DFT (PBEsol) run on Al (Fm-3m), S randomly substituted for Al, 12.0 for every 100 atomic sites of the perfect crystal (remark: the lattice partly rebuilt itself on relaxing; a cell changed shape, which a film might not allow) finished: density = 2.67 g/cm³, volume change from the perfect crystal with as many sites (uncertain by 0.5 points or more) = 5.9 %